First-principles data

Task: estimate the HSE06 hybrid DFT result for the (11-20) surface of KScSeTe [R3m] (4.1 Å film).
Answer: electron affinity 2.5 eV

Q: What does TM give for the (100) surface of WGe2 [Pnma] (12.7 Å film)?
A: The vacuum work function is 4.9 eV.

Task: estimate the WC result for AgSbSe [Pnma] (remark: doubtful: it includes the strain energy of another functional's geometry).
Answer: heat of formation 0.0 eV/atom

Task: estimate the HSE06 hybrid DFT result for the (001) surface of Pd2Ge3 [Pnma] (6.3 Å film).
Answer: density of states within about 0.2 eV of the Fermi energy 0.367 states/eV per atom

Task: estimate the DFT (PBEsol) result for LaNpAu4Ge4 [Cmmm].
Answer: ρ 12.34 g/cm3, mean NN distance 2.644 Å, cell parameter a 6.115 Å, unit-cell parameter b 10.43 Å, lattice constant c 6.135 Å and mean interatomic distance between neptunium and its 16 nearest neighbouring atoms 3.334 Å

Task: estimate the DFT-LDA result for antimony-site phosphorus (PSb) (next to 2 Y and 4 Zr) in Y2ZrSb3 [I4/mmm] (1-in-15 replacement) (remark: doubtful: it includes the strain energy of another functional's geometry).
Answer: substitution energy E_sub -1.2 eV

Q: What does DFT-LDA give for CaO2(001) surface [Immm] (6.8 Å slab)?
A: The electron affinity is 2.4 eV.

Q: What does DFT (PBEsol) give for the (110) surface of Fr2PdH6 [Fm-3m] (6.4 Å film)?
A: The electron affinity is 1.3 eV.

Task: estimate the SG4 result for MgZr2As2(100) surface [P4/mbm] (14.6 Å slab).
Answer: vacuum work function 3.9 eV

Task: estimate the DFT-LDA result for Pd8AgTe2 [C2/m] (remark: doubtful: it includes the strain energy of another functional's geometry).
Answer: heat of formation -0.2 eV/atom

Q: What does MS0 give for Bi substituting for Se in a sheet of Ga2SeS (1 in 8) (remark: doubtful)?
A: The vacuum work function is 5.7 eV.

Task: estimate the BEEF-vdW result for a two-dimensional crystal of InGa5Te4S2 [Cm] (3 ML).
Answer: orientationally averaged effective hole mass (harmonic average) 2.530 m0

Q: What does DFT (PBEsol) give for yttrium-site zirconium (ZrY) in Y2CuO4 [Cmce] (1-in-8 replacement)?
A: The density of states within about 0.4 eV of the Fermi energy is 0.130 states/eV per atom.

Task: estimate the HSE06 hybrid DFT result for the (100) surface of Ba2MgB2S6 [C2/m] (14.9 Å film).
Answer: ionization potential (IP) 4.8 eV

Task: estimate the DFT-LDA result for a neutral antimony vacancy (VSb) (site 4 of 5) in InSb5Te9 [P3m1] (pure-element reservoirs, 45-atom supercell).
Answer: formation energy E_f 1.6 eV

Q: What does r2SCAN+D3(BJ) give for V5Se2S2(001) surface [C2/m] (6.4 Å slab) (remark: doubtful: it includes the strain energy of another functional's geometry)?
A: The surface energy per unit area is 0.9 J m⁻².

Task: estimate the DFT (PBEsol) result for Sr4CdInSn2 [Pmm2].
Answer: density of states within about 0.4 eV of the Fermi energy 0.658 states/eV per atom

Q: What does WC give for VGa3(100) surface [I4/mmm] (3.7 Å slab) (remark: doubtful: it includes the strain energy of another functional's geometry)?
A: The surface energy per unit area is 1.6 J m⁻².

Q: What does BEEF-vdW give for zinc-site aluminum (AlZn) in Sr4Zn [Pm-3m] (1-in-8 replacement)?
A: The density of states within about 0.4 eV of the Fermi energy is 1.344 states/eV per atom.

Q: What does optB88-vdW give for NbRu3 [I4/mmm] (remark: doubtful: it includes the strain energy of another functional's geometry)?
A: The heat of formation is -0.1 eV/atom.

Task: estimate the r2SCAN meta-GGA result for the (110) surface of Fe5GaAl4 [P4/mmm] (6.0 Å film) (remark: doubtful).
Answer: vacuum work function 4.5 eV

Q: What does r2SCAN meta-GGA give for a neutral zinc-on-lanthanum antisite (ZnLa) in BaLa2Zn3 [P4/mmm] (24-atom supercell)?
A: The density of states within about 0.4 eV of the Fermi energy is 0.845 states/eV per atom.

Q: What does r2SCAN meta-GGA give for Sn substituting for Al (site 2 of 4) in Ti7Cu3Al4 [P4mm] (25% Sn)?
A: The density of states within about 0.4 eV of the Fermi energy is 0.942 states/eV per atom.

Q: What does MGGAC give for a neutral Pd-on-Bi antisite (site 2 of 3) in Ba2CaPd3Bi4 [P-4m2] (30-atom cell)?
A: The density of states within about 0.4 eV of the Fermi energy is 0.488 states/eV per atom.